DFT results

Compound  Symmetry  System  Method  Result
hydroxylated (001) face of monoclinic-phase ZrO<sub>2</sub> bearing 7.5 bridging OH groups per square nanometer  -  surface Zr atom (bonded to 7 O; 1.5 Å below the surface's top heavy atom; one of 4 alike)  r2SCAN on r2SCAN+rVV10 geometries  ground-state Bader charge of Zr 2.65 e; Bader charge on Zr in the core-hole state, including the charge of the hole 2.71 e
HfZrO4  Pc  interstitial H next to interstitial H, polar orthorhombic phase, Hf and Zr in alternate (001) planes, charge 0, atom: Zr with 7 O at 2.07 to 2.37 Å and 2 H at 2.08 to 2.30 Å, 2.1 Å from the defect  r²SCAN  ground-state Bader charge of Zr 2.65 e; Bader charge difference Δq of Zr (defective minus pristine crystal) -0.02 e